Calculated properties

We ran HSEsol on Cl4Hf2SeTe3 (Cm) and found that its computed band gap is 1.04 eV. When Sn6CuTe2 (P-62m) is calculated with r²SCAN, the average volume per atom is 27.5 Å3/atom. We ran MACE-MPA-0+D3(BJ) (machine-learned potential) on ferruccite (NaBF4) (Cmcm) (+1.2% uniaxial strain along [001]) and found that its energy relative to the unstrained structure is 0.290 meV per atom and its σ_uniaxial (tensile > 0) is 0.615 GPa. We ran PBEsol on Zr2Ir2SnAl (P-6m2) (on the lattice of Zr2Ir2GaAl) (remark: doubtful: it relaxed to a cell whose proportions differ from the given one's by over 8%) and found that its N(E) within ~0.2 eV of E_F is 0.629 states/eV per atom. When ordered Ba1.5Sr0.5SiO4 (Amm2) is calculated with HSE06, the ρ is 6.017 g/cm^3, the average nearest-neighbor distance is 2.052 Å, the lattice constant a is 5.411 Å, the unit cell dimension b is 5.410 Å, the lattice constant c is 12.89 Å and the mean bond length between the Si site and its 6 nearest neighbours is 1.859 Å. When ordered Mg0.5Zn0.5SiP2O8 (C2/m) is calculated with r²SCAN, the conduction-band effective mass is 0.51 m_e. We ran MACE-MPA-0 (machine-learned potential) on ordered HfPtZn0.75Cd0.25 (P-1) ((010) in-plane biaxial strain of +2.4%) and found that its average volume per atom is 18.1 Å3/atom. When Mg2NiPt9 (P4/mmm) is calculated with r²SCAN, the enthalpy of formation is -0.44 eV atom⁻¹. When CoLiSe2 (R-3m) is calculated with r²SCAN, the enthalpy of formation is -0.71 eV atom⁻¹. We ran GAM on AgGaOS (P2_1/c) and found that its enthalpy of formation is -0.83 eV atom⁻¹. When NO2Tl (P3_121) (biaxially strained by +2.4% in the (0001) plane, cell otherwise fixed) is calculated with PBEsol, the conduction-band effective mass is 1.10 m_e. When Br2CuFeI2 (P1) ((001) in-plane biaxial strain of +2%) is calculated with r2SCAN+rVV10 (remark: doubtful), the directionally averaged hole effective mass (harmonic mean) is 1.885 m_e. We ran PBEsol on CoNb2O6 (C2/m) and found that its highest spin magnetic moment among all atomic sites is 2.490 Bohr magnetons. We ran LDA on AuBiCuSn2 (P3m1) and found that its lowest zone-centre optic mode frequency (negative when imaginary) is 53.55 cm⁻¹. When ordered LaCdSi0.25Ge0.75 (C2) is calculated with r²SCAN (remark: without LO-TO splitting), the highest optical phonon frequency at Γ is 337 cm⁻¹. When InAl3B2N6 (P3m1) (at 10 GPa) is calculated with SCAN, the conduction-band effective mass is 0.81 m_e. We ran HSE06 on CuGaMg2Se4 (Aem2) and found that its computed band gap is 1.83 eV. When Ba4NiBiO8 (Cmmm) is calculated with SevenNet-0 (machine-learned potential), the Hill-averaged shear modulus G_H is 30.66 GPa, the VRH Young's modulus is 80.04 GPa, the Poisson's ratio (Voigt–Reuss–Hill average) is 0.305, the longitudinal sound speed in the polycrystalline material is 4.092 km s⁻¹, the transverse wave speed c_T in a polycrystalline solid is 2.167 km s⁻¹ and the θ_D^el is 279.5 K. When Cs2AuBi (Cmcm) (-1.5% biaxial strain in the (100) plane) is calculated with LDA, the computed band gap is 0.65 eV. We ran r²SCAN on RhSn2 (Cmce) (+1% uniaxial strain along [100]) and found that its longest Rh–neighbour distance in the first coordination sphere is 2.931 Å and its average Poisson strain is -0.259 %. We ran PBEsol on Al3Ga2N4P (I-4m2) and found that its N(E) within ~0.2 eV of E_F is 0.029 states/eV per atom. We ran r²SCAN on LaAlSe3 (R-3c) and found that its conduction-band effective mass is 0.74 m_e. When Cr2Mo4Nb3 (P-3m1) is calculated with MACE-MPA-0 (machine-learned potential), the B_0 is 266 GPa. We ran GAM on PuSi (Pnma) and found that its N(E) within ~0.2 eV of E_F is 2.993 states/eV per atom, its spin polarization near the Fermi level is 92.82 % and its highest spin magnetic moment among all atomic sites is 5.535 Bohr magnetons.